DFT-LDA predicts that a nanosheet of monoclinic YHSe₂ [P2₁/m] (1-layer slab) (remark: doubtful: it includes the strain energy of another functional's geometry) has a formation energy of -1.1 eV per atom.